Formula; System; Functional; Remark; Result
unsupported (100) nanosheet comprising 6 cationic layers of antipolar Pbca-HfO2; reference cell for hkl: 10.0 × 5.2 × 5.0 Å, adsorbate loading per face: 1 NH3 per 26 Å²; HSE06 on r²SCAN+rVV10 geometries; "not checked against measurements; the bare film is only metastable"; total-energy change on adsorption per NH3 added to the pristine slab (negative if stabilizing) -1.436 eV
free-standing ZrO2 slab (parent phase: non-polar orthorhombic Pbcn, orientation: (010), cation layers: 6); reference cell for hkl: 5.0 × 5.6 × 5.2 Å, adsorbate loading per face: 1 H2O per 26 Å²; PBEsol on r²SCAN+rVV10 geometries; "the same calculation in r2SCAN+rVV10 missed its lab check; the Pbcn crystal isn't quite a minimum; the bare film is only metastable; it may have no barrier to the lower form; only metastable"; total-energy change on adsorption per H2O added to the pristine slab (negative if stabilizing) -3.043 eV
a free-standing (001) film of 6 cation layers cut from polar orthorhombic (Pca21) Hf0.5Zr0.5O2; polar axis c, Hf and Zr in alternate planes, with 1 HCl taken up on each face per 26 Å² cell, faces named by its polarization as cut; HSE06 on r²SCAN+rVV10 geometries; "not checked against measurements; the film left that phase as it relaxed, and what it became depends on the search; rough, as the bare film leaves this phase"; total-energy change on adsorption per HCl added to the pristine slab (negative if stabilizing) -1.772 eV
free-standing (10-10) film of hexagonal La2O3, space group P-3m1, 4 cation layers thick; indexed with a = 3.9 Å, b = 3.9 Å, c = 6.1 Å, (2×1) slab, each surface with 2 adsorbed HF per 48 Å²; LDA on r²SCAN+rVV10 geometries; "not checked against measurements; the bare film is only metastable"; total-energy change on adsorption per HF added to the pristine slab (negative if stabilizing) -3.059 eV